Calculated properties

| Crystal | Case | Theory | Remark | ΔE_ads for the molecularly adsorbed state (negative = stable) [eV] |
|---|---|---|---|---|
| methylated amorphous SiO2 (a model of SiOCH), with 2.8 Si-CH3 and 1.4 OH per nm² | dichlorobis(cyclopentadienyl)hafnium adsorbed, 1.45 nm² cell | optB88-vdW//r²SCAN+rVV10 | not checked against measurements; one patch of a glass that a learned potential made; the slab may have a lower form | -1.07 |
| amorphous Al2O3 surface with an OH density of 7.2 nm⁻² | bis(ethylcyclopentadienyl)ruthenium adsorbed on a full inhibitor layer of (dimethylamino)trimethylsilane (bound by SiMe3(NMe2) + H* → SiC3H9* + C2H7N; 2.7 per nm²), less one molecule per cell,, 1.11 nm² surface unit cell | r²SCAN+rVV10 | not checked against measurements; one patch of a glass that a learned potential made; the slab has a lower form | -0.92 |
| bare (0001) face of ruthenium | bis(cyclopentadienyl)ruthenium adsorbed on a full inhibitor layer of (dimethylamino)trimethylsilane (bound by SiMe3(NMe2) → SiC5H14N* + ½ H2; 1.9 per nm²), less one molecule per cell,, 1.57 nm² surface unit cell | optB88-vdW//r²SCAN+rVV10 | not checked against measurements | -0.81 |
| a-Si3N4 with 4.3 NH2/nm² and 4.3 NH/nm² | Mo(CO)6 adsorbed on a full inhibitor layer of acetylacetone (enol) (bound by Hacac + NH2* → C5H7O2* + NH3; 3.4 per nm²), 1.16 nm² surface unit cell | optB88-vdW//r²SCAN+rVV10 | not checked against measurements; one patch of a glass that a learned potential made; the slab has a lower form | -0.62 |
| bare (110) face of tungsten | MoF6 adsorbed on a full inhibitor layer of bis(dimethylamino)dimethylsilane (bound by SiMe2(NMe2)2 → SiC4H12N* + C2H6N*; 1.3 per nm²), 1.48 nm² surface unit cell | optB88-vdW//r²SCAN+rVV10 | not checked against measurements | -2.54 |
| bare (111) face of copper | HfCl4 adsorbed on a full inhibitor layer of acetylacetone (enol) (bound by Hacac → C5H7O2* + ½ H2; 2.7 per nm²), less one molecule per cell,, 1.48 nm² surface unit cell | optB88-vdW//r²SCAN+rVV10 | not checked against measurements; its electronic state is in doubt; the inhibitors move aside, over an unknown barrier | -2.00 |
| amorphous HfO2 surface with an OH density of 6.7 nm⁻² | bis(cyclopentadienyl)dimethylhafnium adsorbed on a full inhibitor layer of aniline (bound by aniline + OH* → C6H6N* + H2O; 4.2 per nm²), 1.19 nm² surface unit cell | optB88-vdW//r²SCAN+rVV10 | not checked against measurements; one patch of a glass that a learned potential made | -0.85 |